{"compound": "Sn-doped Si3Ge (P-4m2, 2.08% of Si sites substituted, 7.5×10²⁰ cm⁻³)", "system": "ordered alloy, periodic array of neutral dopants, site beside 2 Si and 2 Ge, at the undoped r2SCAN lattice, site symmetry mm2, no spin-orbit coupling", "method": "HSE06 on r2SCAN geometries", "remark": "not checked against measurements; another form is close in energy, and other methods may prefer it", "band velocity relative to the undoped band's (corrected for the array's band folding, conduction band, at the level that one electron per dopant would reach)": 1, "spectral weight kept by the unfolded band (conduction band, at the level that one electron per dopant would reach) [%]": 99, "share of the band on Sn (conduction band, at the level that one electron per dopant would reach) [%]": 2.0, "share of the band on the replaced atom before doping (conduction band, at the level that one electron per dopant would reach) [%]": 1.5}
{"compound": "Mo-substituted SnO2 (P42/mnm, Sn-site dopant fraction x = 6.25%, N_Mo = 1.7×10²¹ cm⁻³)", "system": "neutral dopants arranged periodically, fixed undoped r2SCAN cell, without spin-orbit interaction", "method": "HSE06 on r2SCAN geometries", "remark": "not checked against measurements", "band velocity relative to the undoped band's (corrected for the array's band folding, conduction band, at the level that one electron per dopant would reach)": 0.94, "spectral weight kept by the unfolded band (conduction band, at the level that one electron per dopant would reach) [%]": 90, "share of the band on Mo (conduction band, at the level that one electron per dopant would reach) [%]": 2.4, "share of the band on the replaced atom before doping (conduction band, at the level that one electron per dopant would reach) [%]": 3.3}
{"compound": "Pb-doped SnO2 (P42/mnm, 4.17% of Sn sites substituted, 1.1×10²¹ cm⁻³)", "system": "periodic array of neutral dopants, at the undoped r2SCAN lattice, no spin-orbit coupling", "method": "HSE06 on r2SCAN geometries", "remark": "not checked against measurements", "band velocity relative to the undoped band's (corrected for the array's band folding, conduction band, at the level that one electron per dopant would reach)": 0.97, "spectral weight kept by the unfolded band (conduction band, at the level that one electron per dopant would reach) [%]": 83, "share of the band on Pb (conduction band, at the level that one electron per dopant would reach) [%]": 14, "share of the band on the replaced atom before doping (conduction band, at the level that one electron per dopant would reach) [%]": 2.3}
{"compound": "F-43m 3C-SiC with Bi impurities filling 3.7% of the C sites (N_Bi = 1.8×10²¹ cm⁻³)", "system": "neutral dopants arranged periodically, fixed undoped r2SCAN cell, without spin-orbit interaction", "method": "HSE06 on r2SCAN geometries", "remark": "not checked against measurements", "band velocity relative to the undoped band's (corrected for the array's band folding, at the Fermi surface)": 1.05, "spectral weight kept by the unfolded band (at the Fermi surface) [%]": 74, "share of the band on Bi (at the Fermi surface) [%]": 5.5, "share of the band on the replaced atom before doping (at the Fermi surface) [%]": 1.2}
{"compound": "Tl-doped InGaZnO4 (R3m, 25% of In sites substituted, 3.1×10²¹ cm⁻³)", "system": "crystalline, separate Ga and Zn layers, periodic dopants (q = 0), undoped r2SCAN cell, w/o SOC", "method": "HSE06 on r2SCAN geometries", "remark": "not checked against measurements", "band velocity relative to the undoped band's (corrected for the array's band folding, conduction band, at the level that one electron per dopant would reach)": 0.99, "spectral weight kept by the unfolded band (conduction band, at the level that one electron per dopant would reach) [%]": 75, "share of the band on Tl (conduction band, at the level that one electron per dopant would reach) [%]": 27, "share of the band on the replaced atom before doping (conduction band, at the level that one electron per dopant would reach) [%]": 5.7}
{"compound": "InGaZnO4:Sb (R3m) at a doping concentration of 4.9×10²⁰ cm⁻³ (4% of Ga replaced)", "system": "crystalline, separate Ga and Zn layers, periodic dopants (q = 0), undoped r2SCAN cell, w/o SOC", "method": "r²SCAN", "remark": "not checked against measurements", "band velocity relative to the undoped band's (corrected for the array's band folding, conduction band, at the level that one electron per dopant would reach)": 0.89, "spectral weight kept by the unfolded band (conduction band, at the level that one electron per dopant would reach) [%]": 78, "share of the band on Sb (conduction band, at the level that one electron per dopant would reach) [%]": 4.0, "share of the band on the replaced atom before doping (conduction band, at the level that one electron per dopant would reach) [%]": 0.6}
{"compound": "3C-SiC (F-43m) with P on 6.25% of the Si sites (3.0×10²¹ cm⁻³)", "system": "periodic array of neutral dopants, at the undoped r2SCAN lattice, no spin-orbit coupling", "method": "HSE06 on r2SCAN geometries", "remark": "not checked against measurements", "band velocity relative to the undoped band's (corrected for the array's band folding, at the Fermi surface)": 1, "spectral weight kept by the unfolded band (at the Fermi surface) [%]": 98, "share of the band on P (at the Fermi surface) [%]": 8.7, "share of the band on the replaced atom before doping (at the Fermi surface) [%]": 4.7}
{"compound": "Fd-3m Si with [In_Si] = 1.5×10²¹ cm⁻³ (3.12% of lattice sites)", "system": "neutral dopants arranged periodically, fixed undoped r2SCAN cell, without spin-orbit interaction", "method": "LAK on r2SCAN geometries", "remark": "not checked against measurements; the mass is rough, as the band is strongly mixed", "band velocity relative to the undoped band's (corrected for the array's band folding, at the Fermi surface)": 0.98}